We ran r2SCAN on Nb2Ni2Ir (P4/mbm) and found that its EFG V_zz (Ir) is 22.6 ×10²¹ V/m², its quadrupole asymmetry parameter for iridium is 0.00, its unsigned quadrupole coupling constant (QCC) of Ir is 446 MHz and its highest pure quadrupole resonance frequency of iridium is 223 MHz.

We ran r2SCAN+rVV10 on Rb2Ag2HgCl6 (R-3m) and found that its EFG V_zz (Hg) is -3.61 ×10²¹ V/m², its quadrupole asymmetry parameter for mercury is 0.00, its unsigned quadrupole coupling constant (QCC) of Hg is 33.8 MHz and its highest pure quadrupole resonance frequency of mercury is 16.9 MHz.

When MnO₄Sb (I4₁md, tetragonal) is calculated with r2SCAN+U, the EFG V_zz (Mn) is -3.83 ×10²¹ V/m², the quadrupole asymmetry parameter for manganese is 0.58, the unsigned quadrupole coupling constant (QCC) of Mn is 30.5 MHz, the highest pure quadrupole resonance frequency of manganese is 8.65 MHz, the EFG V_zz (Sb) is -4.92 ×10²¹ V/m² and the quadrupole asymmetry parameter for antimony is 0.39.

When AlPtSr₂ (Amm2, orthorhombic) is calculated with r2SCAN, the EFG V_zz (Pt) is -15.3 ×10²¹ V/m² and the quadrupole asymmetry parameter for platinum is 0.58.

When AgAu₂Ba₂ (Immm, orthorhombic) is calculated with r2SCAN, the EFG V_zz (Au) is 22.8 ×10²¹ V/m², the quadrupole asymmetry parameter for gold is 0.02, the unsigned quadrupole coupling constant (QCC) of Au is 302 MHz and the highest pure quadrupole resonance frequency of gold is 151 MHz.

We ran r2SCAN+rVV10 on Au₂BiSb (R3̄m, rhombohedral) and found that its EFG V_zz (Au) is 0.90 ×10²¹ V/m², its quadrupole asymmetry parameter for gold is 0.00, its unsigned quadrupole coupling constant (QCC) of Au is 11.9 MHz and its highest pure quadrupole resonance frequency of gold is 5.94 MHz.

When Sr2Cu2Au (C2/m) is calculated with r2SCAN, the EFG V_zz (Au) is 23.3 ×10²¹ V/m², the quadrupole asymmetry parameter for gold is 0.05, the unsigned quadrupole coupling constant (QCC) of Au is 308 MHz and the highest pure quadrupole resonance frequency of gold is 154 MHz.

We ran r2SCAN on IrZn₃ (P6₃/mmc, hexagonal) and found that its EFG V_zz (Ir) is -3.75 ×10²¹ V/m², its quadrupole asymmetry parameter for iridium is 0.00, its unsigned quadrupole coupling constant (QCC) of Ir is 74.0 MHz and its highest pure quadrupole resonance frequency of iridium is 37.0 MHz.